First-principles data

gaseous thionyl chloride (SOCl2), O atom (bonded to S), isolated gas-phase molecule
functional: r2SCAN+rVV10
bond length O-S: 1.44 Å

amorphous SiO2 with 4.1 OH per nm², O atom (in CH3O3S; bonded to S, and to Si of the surface) of the adsorbed product of the step OH* + MeSO3H → O3SMe* + H2O, coverage 0.69 per nm²
functional: r2SCAN+rVV10
remark: one small patch, and a learned potential made the glass; the surface is metastable, as it has a lower form; the product may have lower forms
bond length O-S: 1.58 Å
bond length O-Si (to the surface): 1.67 Å
height above the adsorbate-free surface's top heavy atom: -0.3 Å

La2O3(0001) (hexagonal, hydroxylated, 10.0 OH/nm²), O atom (in CH3O3S; bonded to S, and to 2 La of the surface; accepting an H bond from O) of the adsorbed product of the step OH* + MeSO3H → O3SMe* + H2O, coverage 0.83 × 10¹⁴ cm⁻²
functional: r2SCAN+rVV10
remark: one of several forms of this termination; the surface is metastable, as it has a lower form; the product may have lower forms
bond length O-S: 1.49 Å
shortest bond length O-La (to the surface): 2.70 Å
longest bond length O-La (to the surface): 2.73 Å
hydrogen-bond length from H to its acceptor (accepted from O): 2.20 Å
height above the adsorbate-free surface's top heavy atom: 0.1 Å

a-Al2O3 functionalized with OH at 7.2 groups/nm², O atom (in CH3O3S; bonded to S, and to Al of the surface) of reacted MeSO3H (split into CH3O3S (on Al) and H (on O)), coverage 0.90 × 10¹⁴ cm⁻²
functional: r2SCAN+rVV10
remark: one small patch, and a learned potential made the glass; the surface is metastable, as it has a lower form; other products may be lower
bond length O-S: 1.49 Å
bond length O-Al (to the surface): 1.89 Å
height above the adsorbate-free surface's top heavy atom: 0.0 Å

gaseous sulfuryl chloride (SO2Cl2), O atom (bonded to S; one of 2 alike), isolated gas-phase molecule
functional: r2SCAN+rVV10
bond length O-S: 1.42 Å

hydroxylated monoclinic ZrO2(-111) surface (4.5 bridging OH/nm²), O atom (in CH3O3S; bonded to S, and to Zr of the surface; one of 3 alike) of the adsorbed product of the step OH* + MeSO3H → O3SMe* + H2O, coverage 0.75 × 10¹⁴ cm⁻²
functional: r2SCAN+rVV10
remark: the product may have lower forms
bond length O-S: 1.47 Å
bond length O-Zr (to the surface): 2.35 Å
height above the adsorbate-free surface's top heavy atom: 0.6 Å

hydroxylated wurtzite ZnO(0001), with 5.6 bridging OH per nm², O atom (in CH3O3S; bonded to S, and to Zn of the surface; accepting an H bond from O; one of 3 alike) of the adsorbed product of the step OH* + MeSO3H → O3SMe* + H2O, coverage 0.92 per nm²
functional: r2SCAN+rVV10
remark: the slab has an unscreened polarization field; the product may have lower forms
bond length O-S: 1.47 Å
bond length O-Zn (to the surface): 2.15 Å
hydrogen-bond length from H to its acceptor (accepted from O): 2.01 Å
height above the adsorbate-free surface's top heavy atom: 0.7 Å

Mo(110), with half a layer of O in threefold hollows (2×1), O atom (in CH3O3S; bonded to S; accepting an H bond from O) of reacted MeSO3H (split into CH3O3S (on Mo) and H (on O)), coverage 0.89 per nm²
functional: r2SCAN+rVV10
remark: other products may be lower
bond length O-S: 1.44 Å
hydrogen-bond length from H to its acceptor (accepted from O): 1.94 Å
height above the adsorbate-free surface's top heavy atom: 2.4 Å

uncovered (0001) face of cobalt, O atom (in CH3O2S; bonded to S, and to 2 Co of the surface) of reacted MeSO3H (split into CH3O2S (on Co) and OH (on Co)), coverage 1.19 × 10¹⁴ cm⁻²
functional: r2SCAN+rVV10
remark: other products may be lower
bond length O-S: 1.56 Å
shortest bond length O-Co (to the surface): 2.09 Å
longest bond length O-Co (to the surface): 2.25 Å
height above the adsorbate-free surface's top heavy atom: 1.9 Å

uncovered (0001) face of ruthenium, O atom (bonded to S, and to Ru of the surface; one of 2 alike) of intact adsorbed SO2, coverage 0.99 × 10¹⁴ cm⁻²
functional: r2SCAN+rVV10
bond length O-S: 1.57 Å
bond length O-Ru (to the surface): 2.08 Å
height above the adsorbate-free surface's top heavy atom: 2.0 Å

dimerized Si(100) (2×1) with a monolayer of H, one on each dimer atom, O atom (in ClOS; bonded to S, and to Si of the surface) of reacted SOCl2 (split into ClOS (on Si) and Cl (on Si)), coverage 0.85 × 10¹⁴ cm⁻²
functional: r2SCAN+rVV10
remark: other products may be lower
bond length O-S: 1.63 Å
bond length O-Si (to the surface): 1.69 Å
height above the adsorbate-free surface's top heavy atom: 1.5 Å

bare Ir(111), O atom (in OS; bonded to S, and to Ir of the surface) of reacted SOCl2 (split into OS (on Ir) and 2 × Cl (on Ir)), coverage 0.98 per nm²
functional: r2SCAN+rVV10
remark: other products may be lower
bond length O-S: 1.59 Å
bond length O-Ir (to the surface): 2.08 Å
height above the adsorbate-free surface's top heavy atom: 2.1 Å